{"formula": "amorphous InGaO_x (In/Ga = 2/1)", "case": "H atom (neighbours In at 1.79 Å (which has 4 O), In at 2.27 Å (6 O); nearest O at 2.51 and 2.53 Å) at interstitial H (charge -1; as H on metal; nearest metals In at 1.8 Å, In at 2.3 Å, Ga at 2.5 Å, In at 3.2 Å and Ga at 3.5 Å)", "xc": "LAK on r2SCAN geometries", "remark": "such values missed their lab check, which had only other elements; a learned potential made the glass; usually not the lowest form at this charge", "²H quadrupole coupling C_Q (eQV_zz/h) [MHz]": 0.048, "asymmetry parameter of the nuclear quadrupole interaction": 0.33}
{"formula": "amorphous InZnO_x (In/Zn = 1/2)", "case": "H atom (neighbours Zn at 1.68 Å (which has 3 O), In at 1.95 Å (4 O); nearest O at 2.85 and 2.93 Å) at an O vacancy holding two H (charge +2; as one H on metal and a hydroxyl; the missing O was bonded to 2 In and 2 Zn; nearest metals Zn at 1.9 Å, In at 2.4 Å, Zn at 2.7 Å, In at 2.7 Å and Zn at 3.1 Å)", "xc": "HSE06 on r2SCAN geometries", "remark": "such values missed their lab check, which had only other elements; a learned potential made the glass", "²H quadrupole coupling C_Q (eQV_zz/h) [MHz]": 0.043, "asymmetry parameter of the nuclear quadrupole interaction": 0.76}
{"formula": "a-InGaZnO4 cooled at a rate of 3 × 10¹² K/s", "case": "H atom (neighbours Zn at 1.75 Å (which has 3 O), In at 1.77 Å (4 O), Zn at 1.91 Å (4 O); nearest O at 2.44 and 2.64 Å) at an O vacancy holding one H (charge -1; as H on metal; the missing O was bonded to 1 In, 1 Ga and 2 Zn; nearest metals Zn at 1.3 Å, Ga at 1.9 Å, Zn at 1.9 Å, In at 2.6 Å and Ga at 3.2 Å)", "xc": "HSE06 on r2SCAN geometries", "remark": "such values missed their lab check, which had only other elements; a learned potential made the glass; it may ionize in a larger cell; metals trap two of the electrons, and in HSE06 such forms are almost never as stable as charge +1", "²H quadrupole coupling C_Q (eQV_zz/h) [MHz]": 0.055, "asymmetry parameter of the nuclear quadrupole interaction": 0.63}
{"formula": "amorphous mixed oxide of indium, gallium and zinc in the atomic proportions 3:1:1", "case": "H atom (neighbours In at 1.86 Å (which has 5 O), In at 1.93 Å (5 O); nearest O at 2.51 and 2.52 Å) at interstitial H (charge -1; as H on metal; nearest metals In at 1.9 Å, In at 1.9 Å, Ga at 3.2 Å, Ga at 3.3 Å and Ga at 3.3 Å)", "xc": "HSE06 on r2SCAN geometries", "remark": "such values missed their lab check, which had only other elements; a learned potential made the glass; usually not the lowest form at this charge", "²H quadrupole coupling C_Q (eQV_zz/h) [MHz]": 0.047, "asymmetry parameter of the nuclear quadrupole interaction": 0.57}